DFT results

Task: estimate the DFT (r2SCAN) result for KSr<sub>4</sub>SiS<sub>4</sub> (Pban).
Answer: magnetic moment per atom 0.00 μ_B/atom